DFT results

[r²SCAN+rVV10 with HSE06 band edges] Pnma YF3(111) on F-43m ThNiSn(110): valence band offset ΔEv (positive if lower in ThNiSn) = -7.16 eV, conduction band offset ΔEc (positive if lower in ThNiSn) = 2.93 eV
[r²SCAN+rVV10 with HSE06 band edges] Ag₂ZnSiO₄(010)/CaSb₂O₆(101̄1) stack: valence band offset ΔEv (positive if lower in CaSb₂O₆) = 1.23 eV, conduction band offset ΔEc (positive if lower in CaSb₂O₆) = -1.40 eV
[r²SCAN+rVV10 with HSE06 band edges] BaMoO₄(001)/K₃As(101̄1) stack: valence band offset ΔEv (positive if lower in K₃As) = -4.69 eV, conduction band offset ΔEc (positive if lower in K₃As) = 0.10 eV
[r²SCAN+rVV10 with HSE06 band edges] SiS₂(010)/ZnSiAs₂(100) stack: valence band offset ΔEv (positive if lower in ZnSiAs₂) = -1.63 eV, conduction band offset ΔEc (positive if lower in ZnSiAs₂) = 0.55 eV